First-principles data

| Compound | System | Method | Remark | Result |
|---|---|---|---|---|
| gas-phase dissociative electron attachment e⁻ + Si(OMe)2(OEt) → Si(OMe)(OEt)⁻ + OCH3 | - | ωB97M-V//ωB97X-D3(BJ) | not checked against measurements | minimum energy thermochemically required for the reaction at 0 K 2.92 eV |
| unsupported 8-cation-layer (001) slab cleaved from ferroelectric o-HfO2 (Pca21) | [001] polar axis, adsorbate-free, equilibrium in-plane lattice, areas and face polarity taken before relaxation | r2SCAN on r2SCAN+rVV10 geometries | not checked against measurements | E(parent bulk) − E(monoclinic P21/c bulk) 61.7 meV per cation |
| Hf(N(CH3)2)(NH3)* → Hf(NH3)* + N(CH3)2* over the Hf/N-terminated HfN (100) surface | - | harmonic transition-state theory on RPBE//rev-vdW-DF2 | the program warned about an electronic state | log10 k_fwd (s⁻¹) at 200 °C 0.3; log10 k_fwd (s⁻¹) at 300 °C 2.5; log10 k_fwd (s⁻¹) at 400 °C 4.1; log10 of the reverse reaction rate per site in s⁻¹ at unit coverages and 300 °C 6.5 |
| gas-phase reaction BMe2(NEtMe) → BMe(NEtMe) + Me | - | PBE0-D3(BJ) | not checked against measurements | BDE at 298 K 413.2 kJ/mol; ΔS_rxn at 298 K and 1 bar 170 J/(mol K) |